First-principles data

pyrophyllite dehydroxylate (Al2Si4O11)
functional: rev-vdW-DF2
effective mass of electrons: 0.50 m0

thiourea (CH4N2S) (Pnma)
functional: r2SCAN+D4
effective mass of electrons: 1.46 m0

InGa2AlP4 (I-4)
functional: r2SCAN
remark: doubtful
effective mass of electrons: 0.34 m0

helium (He) (Fm-3m), at 4.5 gigapascals
functional: TM
effective mass of electrons: 0.83 m0

NaSnF2I (P21/m)
functional: HSE06
effective mass of electrons: 0.70 m0

Sc2LiAgS4 (Ima2)
functional: MS2
effective mass of electrons: 0.72 m0

HgZn3Se4 (P-4m2)
functional: SCAN+rVV10
effective mass of electrons: 0.08 m0

Ca3HfMn2O9 (P-3m1)
functional: r2SCAN
remark: doubtful
effective mass of electrons: 0.61 m0